Simulation summary

Formula; Symmetry; Theory; Result
AgInSn; P2/m; PBEsol; heat of formation 0.0 eV/atom
Al3Ta4; P6/mmm; r2SCAN; "ρ_ph(300 K) in the ab plane 58.60 micro-ohm cm; c-axis resistivity due to electron-phonon scattering at 300 K 44.10 micro-ohm cm; e-ph coupling constant 0.840; mean free path l_e of conduction electrons at 300 K 2.677 nm"